According to PBE, ordered Ta<sub>0.5</sub>Nb<sub>0.5</sub>As<sub>0.5</sub>P<sub>0.5</sub>(010) surface (space group Imm2) (3.4 Å thick layer) has a surface energy σ of 1.79 J/m².
According to PBE, GaAl<sub>2</sub>B<sub>2</sub>N<sub>5</sub> (space group R3m) has a lattice parameter a of 2.940 Å and a lattice constant c of 36.07 Å.